| crystal | space group | method | mean electron mass [electron masses] |
|---|---|---|---|
| Al2PAs | R3m, #160 | PBEsol | 0.31 |